Computed values

beta-Si3N4 (P63/m), interstitial Fe, charge +2, spin 2, about Ci symmetry, nucleus: Fe with 6 N at 2.38 Å, part of the defect and with the most spin / HSE06 (remark: transition-metal guests' couplings missed their lab check; the orbital term is left out, and may be large) / ⁵⁷Fe isotropic HFC constant: -16.2 MHz / anisotropic ⁵⁷Fe hyperfine coupling constant b (A∥ = a + 2b): 5.78 MHz